Formula & Case & Method & Remark & Result \\
\hline
low-density a-InGaZnO$_{4}$ model with ρ = 5.53 g·cm⁻³ & O atom (bonded to 2 In and 1 Ga; 2.77 Å from the defect) at an O vacancy holding one H (charge +1; as H on metal; the missing O was bonded to 1 In and 2 Ga; nearest metals Ga at 1.8 Å, Ga at 1.8 Å, In at 2.2 Å, Zn at 3.4 Å and In at 3.4 Å) & r2SCAN meta-GGA & such values missed their lab check; a learned potential made the glass; the sign means little, as η is near 1 & ¹⁷O quadrupole coupling C_Q (eQV_zz/h) 3.99 MHz; quadrupolar asymmetry 0.95 \\
amorphous InGaZnO_x (In/Ga/Zn molar ratio 4/1/1) & O atom (bonded to 3 In and 1 Zn; 3.45 Å from the defect) at interstitial H (charge +1; as a hydroxyl; nearest metals Zn at 2.2 Å, Zn at 2.3 Å, In at 2.7 Å, In at 2.7 Å and In at 2.8 Å) & HSE06 on r²SCAN geometries & such values missed their lab check; a learned potential made the glass; includes a lasting rearrangement of the glass & ¹⁷O quadrupole coupling C_Q (eQV_zz/h) 1.85 MHz \\
amorphous InGaZnO_x (In/Ga/Zn molar ratio 4/2/3) & O atom (bonded to 2 In and 2 Zn; 3.44 Å from the defect) at an O vacancy (charge 0; the missing O was bonded to 1 In, 1 Ga and 1 Zn; nearest metals In at 1.4 Å, Zn at 1.9 Å, Zn at 2.7 Å, Ga at 3.1 Å and In at 3.4 Å) & r2SCAN meta-GGA & such values missed their lab check; a learned potential made the glass & ¹⁷O quadrupole coupling C_Q (eQV_zz/h) 1.32 MHz; quadrupolar asymmetry 0.46 \\
amorphous InGaZnO_x (In/Ga/Zn molar ratio 3/1/1) & O atom (bonded to 3 In; 3.47 Å from the defect) at an O vacancy holding one H (charge +1; as H on metal; the missing O was bonded to 3 In and 1 Ga; nearest metals Ga at 2.0 Å, In at 2.3 Å, In at 2.4 Å, In at 2.5 Å and In at 2.9 Å) & LAK on r²SCAN geometries & such values missed their lab check; a learned potential made the glass & ¹⁷O quadrupole coupling C_Q (eQV_zz/h) 4.57 MHz \\
amorphous indium-zinc oxide (1:1 In:Zn) & O atom (bonded to 1 In and 3 Zn; 3.10 Å from the defect) at interstitial H (charge -1; as a hydroxyl; nearest metals Zn at 2.4 Å, Zn at 2.6 Å, Zn at 2.7 Å, Zn at 2.7 Å and Zn at 2.9 Å) & r2SCAN meta-GGA & such values missed their lab check; a learned potential made the glass; it may ionize in a larger cell; metals trap two of the electrons, and in HSE06 such forms are almost never as stable as charge +1; includes a lasting rearrangement of the glass & ¹⁷O quadrupole coupling C_Q (eQV_zz/h) -1.55 MHz; quadrupolar asymmetry 0.58 \\
amorphous In-Ga oxide (In:Ga = 2:1) & O atom (bonded to 2 In and 1 Ga; 2.48 Å from the defect) at interstitial H (charge +1; as a hydroxyl; nearest metals Ga at 2.5 Å, Ga at 2.6 Å, In at 2.7 Å, In at 2.8 Å and In at 2.9 Å) & HSE06 on r²SCAN geometries & such values missed their lab check; a learned potential made the glass & ¹⁷O quadrupole coupling C_Q (eQV_zz/h) 5.51 MHz \\
amorphous-phase In$_{2}$O$_{3}$ & O atom (bonded to 4 In at 2.11 to 2.19 Å), pristine, quenched model 4 & r2SCAN meta-GGA & such values missed their lab check; a learned potential made the glass & ¹⁷O quadrupole coupling C_Q (eQV_zz/h) -1.18 MHz; quadrupolar asymmetry 0.44 \\
amorphous indium-zinc oxide (2:1 In:Zn) & O atom (bonded to 3 In and 1 Zn; 2.89 Å from the defect) at an O vacancy holding one H (charge -1; as H on metal; the missing O was bonded to 3 In; nearest metals In at 1.5 Å, In at 2.1 Å, In at 2.4 Å, Zn at 2.4 Å and In at 3.6 Å) & LAK on r²SCAN geometries & such values missed their lab check; a learned potential made the glass; it may ionize in a larger cell; metals trap two of the electrons, and in HSE06 such forms are almost never as stable as charge +1; includes a lasting rearrangement of the glass & ¹⁷O quadrupole coupling C_Q (eQV_zz/h) 2.69 MHz \\
amorphous Ga-Zn oxide (Ga:Zn = 1:2) & O atom (bonded to 1 Ga and 3 Zn at 1.85 to 2.02 Å), defect-free, quenched sample 1 & r²SCAN with semicore states & such values missed their lab check; a learned potential made the glass & ¹⁷O quadrupole coupling C_Q (eQV_zz/h) 1.97 MHz \\
amorphous InGaZnO_x (In/Ga/Zn molar ratio 2/1/1) & O atom (bonded to 2 In and 2 Zn; 3.28 Å from the defect) at interstitial H (charge +1; as a hydroxyl; nearest metals In at 2.6 Å, In at 2.8 Å, Ga at 2.8 Å, In at 2.9 Å and Ga at 3.1 Å) & r2SCAN meta-GGA & such values missed their lab check; a learned potential made the glass & ¹⁷O quadrupole coupling C_Q (eQV_zz/h) -2.35 MHz; quadrupolar asymmetry 0.85 \\
amorphous Ga-Zn oxide (Ga:Zn = 1:5) & O atom (bonded to 4 Zn at 1.94 to 2.03 Å), defect-free, quenched sample 1 & r²SCAN with semicore states & such values missed their lab check; a learned potential made the glass & ¹⁷O quadrupole coupling C_Q (eQV_zz/h) -2.04 MHz \\
amorphous InGaZnO_x (In/Ga/Zn molar ratio 1/4/1) & O atom (neighbours Ga at 1.83 Å (which has 5 O), Ga at 1.90 Å (3 O), Ga at 1.92 Å (5 O); 2.64 Å from the defect) at an O vacancy holding one H (charge -1; as H on metal; the missing O was bonded to 1 In and 2 Ga; nearest metals Ga at 1.4 Å, In at 1.9 Å, Ga at 2.1 Å, In at 3.4 Å and Ga at 3.5 Å) & HSE06 on r²SCAN geometries & such values missed their lab check; a learned potential made the glass; metals trap two of the electrons, and in HSE06 such forms are almost never as stable as charge +1 & ¹⁷O quadrupole coupling C_Q (eQV_zz/h) 5.55 MHz; quadrupolar asymmetry 0.31 \\
amorphous In-Zn oxide (In:Zn = 1:3) & O atom (bonded to 1 In and 3 Zn; 2.71 Å from the defect) at an O vacancy holding two H (charge 0; as two H on metals; the missing O was bonded to 2 In and 2 Zn; nearest metals Zn at 1.9 Å, Zn at 2.3 Å, In at 2.4 Å, In at 2.6 Å and Zn at 2.7 Å) & r2SCAN meta-GGA & such values missed their lab check; a learned potential made the glass; includes a lasting rearrangement of the glass & ¹⁷O quadrupole coupling C_Q (eQV_zz/h) 1.96 MHz; quadrupolar asymmetry 0.88 \\
amorphous gallium-zinc oxide (1:1 Ga:Zn) & O atom (bonded to 2 Ga and 1 Zn; 3.91 Å from the defect) at interstitial H (charge -1; as H on metal; nearest metals Ga at 1.6 Å, Ga at 2.2 Å, Ga at 3.0 Å, Zn at 3.1 Å and Zn at 3.3 Å) & r2SCAN meta-GGA & such values missed their lab check; a learned potential made the glass; usually not the lowest form at this charge & ¹⁷O quadrupole coupling C_Q (eQV_zz/h) 4.77 MHz; quadrupolar asymmetry 0.17 \\
amorphous indium-gallium oxide (1:1 In:Ga) & O atom (bonded to 2 In and 2 Ga; 3.35 Å from the defect) at interstitial H (charge -1; as a hydroxyl; nearest metals Ga at 2.3 Å, In at 2.5 Å, In at 2.7 Å, In at 2.7 Å and In at 2.9 Å) & r2SCAN meta-GGA & such values missed their lab check; a learned potential made the glass; metals trap two of the electrons, and in HSE06 such forms are almost never as stable as charge +1 & ¹⁷O quadrupole coupling C_Q (eQV_zz/h) -2.39 MHz; quadrupolar asymmetry 0.20 \\
amorphous InGaZnO_x (In/Ga/Zn molar ratio 3/2/1) & O atom (bonded to 3 In and 1 Ga at 1.85 to 2.25 Å), pristine, quenched model 1 & HSE06 on r²SCAN geometries & such values missed their lab check; a learned potential made the glass & ¹⁷O quadrupole coupling C_Q (eQV_zz/h) -2.82 MHz \\
amorphous InGaZnO_x (In/Ga/Zn molar ratio 5/1/6) & O atom (bonded to 4 In at 2.06 to 2.44 Å), pristine, quenched model 2 & HSE06 on r²SCAN geometries & such values missed their lab check; a learned potential made the glass & ¹⁷O quadrupole coupling C_Q (eQV_zz/h) -1.37 MHz \\
amorphous InGaZnO_x (In/Ga/Zn molar ratio 1/3/2) & O atom (bonded to 2 Ga and 1 Zn; 3.35 Å from the defect) at an O vacancy holding two H (charge +2; as one H on metal and a hydroxyl; the missing O was bonded to 1 Ga and 3 Zn; nearest metals Ga at 1.7 Å, Zn at 2.1 Å, Zn at 2.2 Å, Zn at 2.7 Å and Ga at 3.0 Å) & HSE06 on r²SCAN geometries & such values missed their lab check; a learned potential made the glass; includes a lasting rearrangement of the glass & ¹⁷O quadrupole coupling C_Q (eQV_zz/h) 5.54 MHz \\
amorphous InGaZnO_x (In/Ga/Zn molar ratio 5/1/3) & O atom (bonded to 4 In at 2.10 to 2.28 Å), pristine, quenched model 3 & r²SCAN with semicore states & such values missed their lab check; a learned potential made the glass & ¹⁷O quadrupole coupling C_Q (eQV_zz/h) -2.86 MHz \\
amorphous indium-zinc oxide (5:1 In:Zn) & O atom (bonded to 3 In and 1 Zn; 3.12 Å from the defect) at an O vacancy (charge 0; the missing O was bonded to 3 In; nearest metals In at 1.9 Å, In at 2.5 Å, In at 2.5 Å, In at 3.1 Å and In at 3.3 Å) & HSE06 on r²SCAN geometries & such values missed their lab check; a learned potential made the glass; it may ionize in a larger cell & ¹⁷O quadrupole coupling C_Q (eQV_zz/h) 1.16 MHz \\
amorphous gallium-zinc oxide (2:1 Ga:Zn) & O atom (bonded to 2 Ga and 1 Zn; 3.08 Å from the defect) at interstitial H (charge -1; as H on metal; nearest metals Ga at 1.7 Å, Ga at 1.8 Å, Ga at 3.2 Å, Ga at 3.3 Å and Ga at 3.6 Å) & r2SCAN meta-GGA & such values missed their lab check; a learned potential made the glass; usually not the lowest form at this charge; includes a lasting rearrangement of the glass & ¹⁷O quadrupole coupling C_Q (eQV_zz/h) -5.06 MHz; quadrupolar asymmetry 0.76 \\
amorphous InGaZnO_x (In/Ga/Zn molar ratio 2/1/3) & O atom (bonded to 3 In and 1 Ga; to 2 In and 1 Ga without the defect; 3.35 Å from the defect) at an O vacancy (charge 0; the missing O was bonded to 1 In, 1 Ga and 2 Zn; nearest metals Zn at 1.7 Å, In at 1.7 Å, Ga at 2.0 Å, Zn at 2.4 Å and Zn at 3.5 Å) & HSE06 on r²SCAN geometries & such values missed their lab check; a learned potential made the glass; it may ionize in a larger cell; includes a lasting rearrangement of the glass & ¹⁷O quadrupole coupling C_Q (eQV_zz/h) -2.78 MHz \\
amorphous InGaZnO_x (In/Ga/Zn molar ratio 1/1/4) & O atom (bonded to 4 Zn; 2.85 Å from the defect) at an O vacancy holding one H (charge +1; as H on metal; the missing O was bonded to 1 In, 1 Ga and 2 Zn; nearest metals Ga at 1.9 Å, Zn at 2.0 Å, In at 2.5 Å, Zn at 2.6 Å and Zn at 3.3 Å) & LAK on r²SCAN geometries & such values missed their lab check; a learned potential made the glass & ¹⁷O quadrupole coupling C_Q (eQV_zz/h) -2.42 MHz \\
amorphous In-Ga-Zn oxide (In:Ga:Zn = 2:2:1) & O atom (bonded to 2 In, 1 Ga and 1 Zn; 2.77 Å from the defect) at interstitial H (charge -1; as H on metal; nearest metals In at 1.7 Å, Ga at 2.5 Å, Ga at 2.6 Å, Zn at 3.2 Å and Ga at 3.3 Å) & r2SCAN meta-GGA & such values missed their lab check; a learned potential made the glass; usually not the lowest form at this charge; includes a lasting rearrangement of the glass & ¹⁷O quadrupole coupling C_Q (eQV_zz/h) 6.28 MHz; quadrupolar asymmetry 0.61 \\
amorphous Ga2O3 & O atom (bonded to 3 Ga; 3.96 Å from the defect) (the higher in coupling of 2 such) at an O vacancy (charge +2; the missing O was bonded to 3 Ga; nearest metals Ga at 1.7 Å, Ga at 2.0 Å, Ga at 2.0 Å, Ga at 3.0 Å and Ga at 3.5 Å) & HSE06 on r²SCAN geometries & such values missed their lab check; a learned potential made the glass; includes a lasting rearrangement of the glass & ¹⁷O quadrupole coupling C_Q (eQV_zz/h) 7.52 MHz \\
amorphous In-Ga-Zn oxide (In:Ga:Zn = 1:3:6) & O atom (bonded to 1 In and 3 Zn at 1.93 to 2.20 Å), defect-free, quenched sample 2 & LAK on r²SCAN geometries & such values missed their lab check; a learned potential made the glass & ¹⁷O quadrupole coupling C_Q (eQV_zz/h) -2.14 MHz \\
amorphous In-Zn oxide (In:Zn = 1:5) & O atom (bonded to 4 Zn; 2.96 Å from the defect) at an O vacancy holding two H (charge 0; as two H on metals; the missing O was bonded to 1 In and 3 Zn; nearest metals Zn at 2.0 Å, Zn at 2.1 Å, In at 2.4 Å, Zn at 2.6 Å and Zn at 2.6 Å) & r2SCAN meta-GGA & such values missed their lab check; a learned potential made the glass & ¹⁷O quadrupole coupling C_Q (eQV_zz/h) 2.28 MHz; quadrupolar asymmetry 0.56 \\
amorphous indium-gallium oxide (3:1 In:Ga) & O atom (bonded to 2 In and 2 Ga; to 1 In and 2 Ga without the defect; 2.63 Å from the defect) at interstitial H (charge -1; as H on metal; nearest metals Ga at 1.5 Å, Ga at 3.0 Å, In at 3.0 Å, Ga at 3.1 Å and Ga at 3.2 Å) & r2SCAN meta-GGA & such values missed their lab check; a learned potential made the glass; usually not the lowest form at this charge & ¹⁷O quadrupole coupling C_Q (eQV_zz/h) -3.46 MHz; quadrupolar asymmetry 0.44 \\